Computed values

formula & space group & case & theory & remark & formation energy E$_{f}$ [eV] \\
\hline
ordered GaTe0.25Se0.25S0.5 & - & neutral sulfur monovacancy (VS) (site 1 of 2) in a sheet, supercell size: 32 atoms, reference: pure elements & GGA-PBEsol & - & 3.18 \\
GeSi5N8 & Pm & neutral N vacancy (site 5 of 8), 28-atom cell, from the pure elements & TPSS & doubtful: it includes the strain energy of another functional's geometry & 4.14 \\
Bi$_{2}$Sb$_{4}$Te$_{9}$ & P1, No. 1 & neutral Te vacancy defect (Vac$_\text{Te}$) (site 1 of 9), 30-atom supercell, referenced to the pure elements & LDA & doubtful: it includes the strain energy of another functional's geometry & 1.51 \\
WMo3S2Se6 & P3m1 & neutral Se vacancy (site 4 of 6), 36-atom cell, from the pure elements & optB86b-vdW & doubtful: it includes the strain energy of another functional's geometry & 2.73 \\
PbGeC$_{2}$ & P3m1, No. 156 & neutral Pb vacancy defect (Vac$_\text{Pb}$) (site 1 of 2), 32-atom supercell, referenced to the pure elements & GGA-PBEsol & - & 4.47 \\
ScNaNCl & R3m, no. 160 & neutral Sc-on-Na antisite, 52-atom supercell, referenced to the pure elements & GGA-PBEsol & - & 0.28 \\
Mo$_{4}$SSe$_{3}$Te$_{4}$ & Pm, No. 6 & neutral Se vacancy defect (Vac$_\text{Se}$) (site 1 of 3), 24-atom supercell, referenced to the pure elements & rev-vdW-DF2 & - & 3.24 \\
HfZr$_{3}$Si$_{4}$S$_{4}$ & I4mm, No. 107 & neutral Si self-interstitial (Si$_\text{i}$), 24-atom supercell, referenced to the pure elements & GGA-PBEsol & - & 4.83 \\
Sc$_{5}$N$_{4}$P & R$\bar{3}$m, No. 166 & neutral Sc vacancy defect (Vac$_\text{Sc}$) (site 3 of 3), 30-atom supercell, referenced to the pure elements & r²SCAN & - & 6.72 \\
Nb$_{5}$Se$_{4}$ & I4/m, No. 87 & neutral Nb vacancy defect (Vac$_\text{Nb}$) (12-fold site), 27-atom supercell, Nb-rich conditions & PET-OMat-S (machine-learned potential) & - & 1.57 \\
tungsten (W) & Im$\bar{3}$m, No. 229 & neutral C at an interstitial site (C$_\text{i}$), 32-atom supercell, referenced to the pure elements & PET-OMAD-S (machine-learned potential) & - & 1.78 \\
HfTiSi$_{4}$ & Amm2, No. 38 & neutral antisite Ti on the Si sublattice (Ti$_\text{Si}$) (site 1 of 4), 30-atom supercell, referenced to the pure elements & GGA-PBEsol & - & -0.13 \\
α-AlF3 & R-3c & neutral Al vacancy, 32-atom cell, Al-rich & SevenNet-l3i5 (machine-learned potential) & - & 17.44 \\
Sn2S3Te & P3m1 & neutral S-on-Sn antisite (next to 6 S), 24-atom cell, from the pure elements & PET-OMAD-S (machine-learned potential) & doubtful: it includes the strain energy of another functional's geometry & 2.69 \\
MgInAlO$_{4}$ & Imma, No. 74 & neutral In vacancy defect (Vac$_\text{In}$), 28-atom supercell, referenced to the pure elements & r²SCAN & - & 8.57 \\
PdNiGe & P4/nmm, No. 129 & neutral antisite Ni on the Ge sublattice (Ni$_\text{Ge}$), 24-atom supercell, referenced to the pure elements & GGA-PBEsol & - & 2.30 \\